Simulation summary

Compound  Symmetry  Case  Theory  Remark  Result
amorphous multicomponent oxide with In, Ga and Zn cations in a mole ratio of 1:1:2  -  O atom (bonded to 2 In, 1 Ga and 1 Zn at 1.94 to 2.23 Å), pristine, quenched model 3  HSE06 on r2SCAN geometries  such values missed their lab check; a learned potential made the glass  C_Q(¹⁷O) -3.81 MHz
beta-trisilicon tetranitride  P63/m, hexagonal  silver in an interstitial position, total spin moment of 1 μB in the 0 charge state and 0 μB in the -1 charge state  HISS  such values missed their lab check  vertical emission energy for recombination of a conduction band electron with the defect in charge state 0 0.32 eV; vertical photoionisation energy for electron release from charge state -1 2.35 eV; vertical optical emission energy, defect to valence band, charge -1 before capture 4.27 eV; vertical photoionisation energy for hole release from charge state 0 6.30 eV
low-density amorphous structure of InGaZnO4 at 4.75 grams per cubic centimetre  -  O atom (bonded to 1 In and 2 Zn; 3.51 Å from the defect) at an O vacancy (charge +2; the missing O was bonded to 2 In and 1 Zn; nearest metals Zn at 2.4 Å, Zn at 2.8 Å, In at 2.9 Å, Ga at 3.9 Å and Zn at 4.0 Å)  HSE06 on r2SCAN geometries  such values missed their lab check; a learned potential made the glass; includes a lasting rearrangement of the glass  C_Q(¹⁷O) 4.97 MHz
aqueous [CoF2(H2O)4] complex  -  spin-3/2 octahedral complex  B3LYP-D4/C-PCM with no outer waters  -  shortest bond distance d(Co–F) 1.960 angstrom; maximum bond length r_max(Co–F) 1.968 angstrom; length of the shortest Co–OH₂ bond 2.197 angstrom; maximum Co–O distance to coordinated water 2.206 angstrom
CH2CH adsorbed on Si-terminated NiSi2(111)  -  -  r2SCAN+rVV10//rev-vdW-DF2  the same calculation in rev-vdW-DF2 missed its lab check  ΔE_form (ref. CH4(g) and H2(g)) 2.08 eV
the reaction SiH3* → SiH2* + H* on Si-terminated PtSi(011) (axes b < a < c)  -  -  harmonic transition-state theory on rev-vdW-DF2  this method missed its lab check on barriers; the saddle has no imaginary mode on a rigid slab  200 °C forward rate constant, log10(k/s⁻¹) 4.3; 300 °C forward rate constant, log10(k/s⁻¹) 5.6; 400 °C forward rate constant, log10(k/s⁻¹) 6.5; 300 °C reverse rate constant per site at unit coverages, log10(k/s⁻¹) 4.1
interstitial H near the Si(001)/Si4O5N2 interface  -  0.4 Å into the Si from interface 2, bonded to 1 Si at charge +1, bonded to 1 Si at charge -1, Fermi level at the VBM of Si, against H2 molecules  HISS  one site in one model; not checked against measurements  defect formation energy E_f for q = +1 -0.22 eV; defect formation energy E_f for q = 0 0.92 eV; defect formation energy E_f for q = -1 2.29 eV
interstitial oxygen in a monoclinic HfO2(010) stack between TiN(001) electrodes, enriched by 7.5 O per nm²  -  in the outermost electrode plane at interface 2, 9.4×10¹³ cm⁻²  DFT-r2SCAN  one site in one model; the defect moves or rebonds away from this site; includes a wider rearrangement of the stack; not checked against measurements  formation energy with E_F at the electrode Fermi level, relative to O2 molecules -2.31 eV
3C-SiC (F-43m) with Sb on 3.12% of the Si sites (1.5×10²¹ cm⁻³)  -  periodic array of neutral dopants, at the undoped r2SCAN lattice, no spin-orbit coupling  DFT-r2SCAN  not checked against measurements  folding-corrected band slope dE/dk at the Fermi surface relative to the undoped band's 0.99; spectral weight of the unfolded band at the Fermi surface 99 %; Sb character of the band at the Fermi surface 8.2 %; site-projected band weight at the Fermi surface (replaced atom, before doping) 2.3 %
Ru(0001), with a quarter layer of O in hcp hollows (2×2)  -  Cl atom (in Cl3MoO; bonded to Mo, and to Ru of the surface; one of 2 alike) of reacted MoOCl4 (split into Cl3MoO (on O and Ru) and Cl (on Ru)), coverage 0.99 per nm²  r2SCAN on r2SCAN+rVV10 geometries  other products may be lower  ground-state partial charge on Cl from Bader analysis -0.49 e; net Bader charge of the core-ionized chlorine atom, core-hole charge included 0.01 e; Bader electron gain ΔN of the adsorbate in response to core ionization (overestimates the transferred charge) 0.66; highest minus lowest initial-state Cl 2p3/2 core-level shift (CLS) among like atoms 0.06 eV
an isolated pair of neutral Ne and Al atoms  -  lowest electronic state found, relative to the separate atoms  scalar-relativistic ωB97M-V  not checked against measurements  E_int at R = 1.5 Å 3.493 eV; E_int at R = 1.6 Å 2.481 eV; E_int at R = 1.8 Å 1.336 eV; E_int at R = 2 Å 0.745 eV; E_int at R = 2.2 Å 0.410 eV; E_int at R = 2.4 Å 0.217 eV
atomic Cl adsorbed on Si-terminated C54-TiSi2(111) precovered with 3.7 N(CH3)2 per nm²  -  1.36 nm² cell  rev-vdW-DF2  -  d_min(Cl–Si), adsorbate Cl to surface Si 2.22 angstrom